{"compound": "wurtzite Al0.75Sc0.25N with Zn on 2.08% of the cation sites and O on 2.08% of the anion sites", "system": "cell and ions relaxed to zero stress, single Al35Sc12ZnN47O SQS cell", "method": "HSE06", "longitudinal sound speed along c at open circuit [km/s]": 9.29}
{"compound": "F on O's site in amorphous In-Zn oxide (In:Zn = 2:1)", "system": "at an O site originally bonded to In at 2.07 Å, In at 2.15 Å, In at 2.23 Å, In at 2.52 Å", "method": "HSE06", "remark": "a learned potential made the glass; not checked against measurements; one site in one model; the ion has left its site, so it's more like an interstitial near a neutral vacancy", "transition level below conduction band (+1/-1) [eV]": -1.06}
{"compound": "gaseous SnMe3(GeH3)", "system": "name: (germyl)trimethyltin", "method": "binary-encounter-Bethe (BEB) theory on Hartree-Fock orbitals with an ωB97M-V threshold", "remark": "not checked against measurements", "total electron-impact ionization cross section at 10 eV [Å²]": 0.210, "total electron-impact ionization cross section at 12 eV [Å²]": 1.01, "total electron-impact ionization cross section at 15 eV [Å²]": 2.95, "total electron-impact ionization cross section at 20 eV [Å²]": 7.36, "total electron-impact ionization cross section at 30 eV [Å²]": 13.1, "total electron-impact ionization cross section at 50 eV [Å²]": 17.1}
{"compound": "elementary step SiHN(CH3)2* + * → SiN(CH3)2* + H* on Mo(110)", "method": "RPBE//rev-vdW-DF2", "activation barrier from the adsorbed reactant [eV]": 0.02}
{"compound": "diamond cubic silicon", "space_group": "Fd-3m", "system": "sulfur–nitrogen complex (S_Si–N_i), charge +1, Cs symmetry, atom: the defect's N, with 3 Si as neighbours", "method": "r²SCAN", "single-atom (Einstein) wavenumber (stiffest axis, with all other atoms held) [cm-1]": 954, "single-atom (Einstein) wavenumber (middle axis, with all other atoms held) [cm-1]": 580, "single-atom (Einstein) wavenumber (softest axis, with all other atoms held) [cm-1]": 250}
{"compound": "aqueous cleavage of the Ge-O bond of Ge(OH)3-OSiH3 (a cluster model of SiGe's oxide) by two HF", "system": "extra explicit H2O: 3, etchant: 1 mol/L, preassociated, mechanism: associative", "method": "PBE0-D3(BJ)/SMD//B3LYP-D4", "remark": "this method missed its lab check", "Gibbs energy of the reactant complex relative to the separated reactants (25 °C) [kJ/mol]": 24.8, "Gibbs energy of the first transition state relative to the separated reactants (Ge-F forms and H transfer, 25 °C) [kJ/mol]": 40.6, "Gibbs energy of the first intermediate relative to the separated reactants (adduct, 25 °C) [kJ/mol]": 21.8, "Gibbs energy of the second transition state relative to the separated reactants (2 H transfers, 25 °C) [kJ/mol]": 25.4, "Gibbs energy of the second intermediate relative to the separated reactants (adduct, 25 °C) [kJ/mol]": 9.2, "Gibbs energy of the third transition state relative to the separated reactants (Ge-F forms and H transfer, 25 °C) [kJ/mol]": 54.5}
{"compound": "PH3/NiSi(010), clean surface, Pnma setting (b shortest)", "system": "coverage 0.89 × 10¹⁴ cm⁻², molecular state", "method": "rev-vdW-DF2", "remark": "not checked against measurements; the thin slab distorts; the surface is metastable, as it has a lower form; at best metastable, as a reacted form is lower in r2SCAN+rVV10", "adsorption energy (negative if bound) [eV]": -1.05}
{"compound": "InGaZnO4 in the amorphous state", "system": "O atom (bonded to 3 In and 1 Zn at 1.87 to 2.60 Å), defect-free quenched configuration #2", "method": "r²SCAN with semicore states", "remark": "such values missed their lab check; a learned potential made the glass; the sign means little, as η is near 1", "quadrupole coupling C_Q of ¹⁷O [MHz]": 1.30}
{"compound": "monoclinic As4Zr7", "space_group": "C2/m", "system": "relaxed using the r2SCAN functional, b the shortest axis and a the longest", "method": "HSE06", "product ρλ of resistivity and mean free path (constant mean free path, from the conductivity's mean over directions) [×10⁻¹⁶ Ω m²]": 29.3}
{"compound": "Cu (fcc) sigma-3 (112)[1-10] symmetric tilt grain boundary containing Al", "system": "solute replacing Cu at 3.2 Å from the GB plane, coverage of 1 atom per 0.63 nm²", "method": "r²SCAN", "remark": "this method missed its lab check", "segregation energy from a substitutional site in bulk Cu (negative if bound) [eV]": -0.02}
{"compound": "the gas-phase ion-pair formation e⁻ + RuH2(CO)2 → RuH(CO)2⁺ + H⁻ + e⁻", "method": "CCSD(T)//ωB97X-D3(BJ)", "remark": "not checked against measurements", "thermochemical threshold energy at 0 K [eV]": 9.63}
{"compound": "m-HfO2 (001) slab in vacuum (P21/c, 6 cation layers)", "system": "26 Å² surface cell, 2 HCl added to each of the top and bottom faces", "method": "PBEsol on r²SCAN+rVV10 geometries", "remark": "not checked against measurements", "surface energy (mean of both faces, relative to the crystal and free HCl at 0 K) [J/m²]": -0.12, "energy relative to the bulk monoclinic (P21/c) phase and free HCl at 0 K [meV per cation]": -32.4, "energy change from the bare film (per HCl taken up, negative if favorable) [eV]": -1.495}
{"compound": "the reaction Ir(Cp)* → Ir* + (Cp)* on Ir(111)", "method": "optB88-vdW//rev-vdW-DF2", "remark": "this method puts whole depositions too far uphill", "reaction energy (each species adsorbed separately) [eV]": 0.65}
{"compound": "α-cristobalite SiO2(101) with 4.9 single silanols per nm²", "system": "surface Si atom (bonded to 3 O, and to O of the adsorbate; 1.9 Å below the adsorbate-free surface's top heavy atom) beside reacted butanal (turned into C4H9O2 (with OH from the slab, on Si)), coverage 0.61 per nm²", "method": "PBEsol ΔSCF on r²SCAN+rVV10 geometries", "remark": "its lab check passed, but had no case like this; other products may be lower", "core-level Si 2p3/2 binding energy (from the vacuum level of the adsorbate-free surface, calibrated to one measured line) [eV]": 108.19, "core-level Si 2p3/2 binding-energy shift (relative to the substrate's own line) [eV]": -0.21}
{"compound": "acid–base equilibrium [Co(C3H4N2)(H2O)5]³⁺ ⇌ H⁺ + [Co(C3H4N2)(OH)(H2O)4]²⁺ in aqueous medium", "system": "ligand, in any protonation state: pyrazole", "method": "PBE0-D3(BJ)/SMD//B3LYP-D4 with 12 explicit outer waters", "remark": "the same calculation in ωB97M-V/SMD missed its lab check; the method's mean absolute error on like measurements is 2.2 log units", "pKa at 25 °C": -0.7}
{"compound": "clean Ru(0001)", "system": "N atom (in C6H14N; bonded to 2 C, and to Ru of the surface) of the adsorbed product of the step SiH3(NiPr2) → SiH3* + NiPr2*, adsorption density 0.99 nm⁻²", "method": "PBEsol ΔSCF on r²SCAN+rVV10 geometries", "remark": "its lab check passed, but had no case like this; the product may have lower forms", "core-level N 1s binding energy (from the Fermi level, calibrated to one measured line) [eV]": 397.42}
{"compound": "RuCp2 adsorbed on hydroxylated α-Al2O3(0001), with 15.3 bridging OH per nm²", "system": "coverage 0.73 per nm², intact", "method": "rev-vdW-DF2//r²SCAN+rVV10", "remark": "not checked against measurements", "adsorption energy (negative if bound) [eV]": -0.70}
{"compound": "O vacancy with added N near the amorphous SiO2/amorphous InGaZnO4 interface (model 2)", "system": "at a depth of 2.3 Å in amorphous InGaZnO4 from interface 1", "method": "HISS", "remark": "one site in one model; includes a wider rearrangement of the stack; an unsure charge correction; the same calculation in HSE06 missed its lab check", "transition level above valence band of amorphous InGaZnO4 (+3/+2) [eV]": 1.36}
{"compound": "polar orthorhombic (Pca21) HfO2 with uncompensated vacancies on 3.12% of the O sites", "system": "stress-free, Hf32O62 cell, uniform polarization reversal through the tetragonal structure", "method": "r²SCAN+rVV10", "mean travel of the anions relative to the cations [Å]": 0.603, "effective charge of an anion over its travel [e]": -1.94}
{"compound": "In-Ga-Zn oxide (amorphous, 2:1:2 metal atomic ratio)", "system": "O atom (bonded to 1 In, 1 Ga and 2 Zn; 2.90 Å from the defect) (the higher in coupling of 2 such) at an O vacancy (charge 0; the missing O was bonded to 1 In, 1 Ga and 1 Zn; nearest metals Ga at 1.5 Å, Zn at 1.6 Å, In at 2.2 Å, Zn at 3.3 Å and Zn at 3.4 Å)", "method": "r²SCAN", "remark": "such values missed their lab check; a learned potential made the glass", "quadrupole coupling C_Q of ¹⁷O [MHz]": 3.05, "field-gradient asymmetry η": 0.75}
{"compound": "the Os2Al3-type Ru2Al3(110) / 8 Cl atoms per nm² / Os2Al3-type Ru2Al3(110) junction", "system": "listed from the bottom up, close-packed rows parallel", "method": "r²SCAN", "remark": "an idealized interface", "net Bader charge per area of the Cl [e/nm²]": -5.3}
{"compound": "gaseous Hf(OiPr)2", "system": "name: diisopropoxohafnium", "method": "B2GP-PLYP-D3(BJ)//ωB97X-D3(BJ)", "remark": "not checked against measurements", "vertical ionization energy [eV]": 6.34, "adiabatic ionization energy [eV]": 5.93, "adiabatic electron affinity [eV]": 0.11, "anion vertical detachment energy [eV]": 0.34}
{"compound": "h-boron nitride", "space_group": "P63/mmc", "system": "sulfur-for-nitrogen substitution (SN)", "method": "HSE06", "remark": "this method missed its lab check on levels", "emission width at 300 K (hole capture at charge 0) [eV]": 0.59}
{"compound": "interfacial Th in the Ir(111)/Ta-TaN(0001) coincidence interface (Ta-terminated TaN, WC structure type)", "system": "one solute atom per 1.02 nm², with TaN strained 2.7% and 2.7% to fit a 16:13 surface-cell match at 13.9° rotation", "method": "r²SCAN", "remark": "this method missed its lab check; an idealized interface, with no sites tried inside the TaN; the host has moments that may be an artifact; the conductor would break within itself first", "Rice-Wang change in the work of separation per solute atom (negative if embrittling) (solute on the Ir fracture surface) [eV]": -3.79, "change in the work of separation per area (solute on the Ir fracture surface) [J/m²]": -0.59}